First-principles data

When As6Mo3Nb (space group #8) is calculated with r²SCAN, the average DOS within approximately ±0.4 eV of the Fermi level is 0.408 states/eV per atom and the ΔE_mix vs. C2/m Mo2As3 and C2/m Nb2As3 is -6.237 meV per atom.

We ran SOGGA on AuCu3Sn2Bi2 (space group P3m1) and found that its average DOS within approximately ±0.4 eV of the Fermi level is 0.410 states/eV per atom.